- In3SbS6 (P2_1/m), holes in the valence band: r²SCAN + SOC thermopower S with 1e+18 carriers/cm³ at 600 K 703 μV K⁻¹, thermopower S with 1e+19 carriers/cm³ at 600 K 505 μV K⁻¹, thermopower S with 1e+20 carriers/cm³ at 600 K 308 μV K⁻¹, thermopower S with 1e+21 carriers/cm³ at 600 K 128 μV K⁻¹
- weberite-type Y3TaO7 (C222_1), n-type carriers: r²SCAN + SOC thermopower S with 1e+18 carriers/cm³ at 600 K -694 μV K⁻¹, thermopower S with 1e+19 carriers/cm³ at 600 K -496 μV K⁻¹, thermopower S with 1e+20 carriers/cm³ at 600 K -302 μV K⁻¹, thermopower S with 1e+21 carriers/cm³ at 600 K -125 μV K⁻¹
- Sr2Ca2P2O (I4/mmm), n-type carriers: HSE06 + SOC thermopower S with 1e+18 carriers/cm³ at 600 K -452 μV K⁻¹, thermopower S with 1e+19 carriers/cm³ at 600 K -258 μV K⁻¹, thermopower S with 1e+20 carriers/cm³ at 600 K -98 μV K⁻¹
- magnesite (MgCO3), holes in the valence band: HSE06 + SOC thermopower S with 1e+18 carriers/cm³ at 600 K 882 μV K⁻¹, thermopower S with 1e+19 carriers/cm³ at 600 K 684 μV K⁻¹, thermopower S with 1e+20 carriers/cm³ at 600 K 485 μV K⁻¹, thermopower S with 1e+21 carriers/cm³ at 600 K 287 μV K⁻¹
- AgSeF5 (Cc), n-type carriers: HSE06 + SOC thermopower S with 1e+18 carriers/cm³ at 600 K -683 μV K⁻¹, thermopower S with 1e+19 carriers/cm³ at 600 K -485 μV K⁻¹, thermopower S with 1e+20 carriers/cm³ at 600 K -289 μV K⁻¹, thermopower S with 1e+21 carriers/cm³ at 600 K -115 μV K⁻¹
- Sm2O2(CN2) (P-3m1), electrons: r²SCAN + SOC thermopower S with 1e+18 carriers/cm³ at 600 K -679 μV K⁻¹, thermopower S with 1e+19 carriers/cm³ at 600 K -482 μV K⁻¹, thermopower S with 1e+20 carriers/cm³ at 600 K -291 μV K⁻¹, thermopower S with 1e+21 carriers/cm³ at 600 K -122 μV K⁻¹
- Ac2O3 (P-3m1), holes: r²SCAN + SOC thermopower S with 1e+18 carriers/cm³ at 600 K 813 μV K⁻¹, thermopower S with 1e+19 carriers/cm³ at 600 K 614 μV K⁻¹, thermopower S with 1e+20 carriers/cm³ at 600 K 416 μV K⁻¹, thermopower S with 1e+21 carriers/cm³ at 600 K 220 μV K⁻¹
- NiSi3P4 (I-42m), holes: r²SCAN + SOC (remark: The undoped crystal's own electrons and holes change the coefficient by 10 μV/K or more up to 10¹⁹ per cm³ at 600 K and up to 10²⁰ at 900 K, and the second set's often at heavier doping and lower temperature too. Those values hang on the gap, and on giving electrons and holes the same relaxation time. r2SCAN usually makes a gap too narrow. HSE06 gives these bands a gap of 0.90 eV) thermopower S with 1e+18 carriers/cm³ at 600 K 196 μV K⁻¹, thermopower S with 1e+19 carriers/cm³ at 600 K 414 μV K⁻¹, thermopower S with 1e+20 carriers/cm³ at 600 K 255 μV K⁻¹, thermopower S with 1e+21 carriers/cm³ at 600 K 120 μV K⁻¹
- Y(CN2)F (P2_1/m), n-type carriers: HSE06 + SOC thermopower S with 1e+18 carriers/cm³ at 600 K -616 μV K⁻¹, thermopower S with 1e+19 carriers/cm³ at 600 K -418 μV K⁻¹, thermopower S with 1e+20 carriers/cm³ at 600 K -225 μV K⁻¹, thermopower S with 1e+21 carriers/cm³ at 600 K -71 μV K⁻¹
- BaAl2(P2O7)2 (P-1), holes in the valence band: HSE06 + SOC thermopower S with 1e+18 carriers/cm³ at 600 K 781 μV K⁻¹, thermopower S with 1e+19 carriers/cm³ at 600 K 582 μV K⁻¹, thermopower S with 1e+20 carriers/cm³ at 600 K 384 μV K⁻¹, thermopower S with 1e+21 carriers/cm³ at 600 K 186 μV K⁻¹
- SrTeSe2 (Pm), holes in the valence band: HSE06 + SOC thermopower S with 1e+18 carriers/cm³ at 600 K 545 μV K⁻¹, thermopower S with 1e+19 carriers/cm³ at 600 K 351 μV K⁻¹, thermopower S with 1e+20 carriers/cm³ at 600 K 179 μV K⁻¹, thermopower S with 1e+21 carriers/cm³ at 600 K 69 μV K⁻¹
- α-K2ZnBr4, holes in the valence band: r²SCAN + SOC thermopower S with 1e+18 carriers/cm³ at 600 K 690 μV K⁻¹, thermopower S with 1e+19 carriers/cm³ at 600 K 492 μV K⁻¹, thermopower S with 1e+20 carriers/cm³ at 600 K 297 μV K⁻¹, thermopower S with 1e+21 carriers/cm³ at 600 K 120 μV K⁻¹